LAK on r2SCAN geometries predicts that an In atom (bonded to 5 O; to 6 O without the defect; 2.54 Å from the defect) at an O vacancy (charge 0; the missing O was bonded to 1 In, 1 Ga and 1 Zn; nearest metals Zn at 1.7 Å, Ga at 1.7 Å, In at 2.5 Å, Ga at 2.6 Å and In at 2.9 Å) in non-crystalline InGaZnO$_4$ (remark: such values missed their lab check, which had only other elements; a learned potential made the glass; includes a lasting rearrangement of the glass) has a C_Q(¹¹⁵In) of 214 MHz.